Simulation summary

orthorhombic lead zirconate, lead-site yttrium, Wyckoff letter h, multiplicity 4, 8-fold coordinated by O, mean bond length 2.73 Å by r2SCAN meta-GGA -> Bader charge on Y for defect charge state q = +1 2.27 e, Bader charge on Y for defect charge state q = -1 2.25 e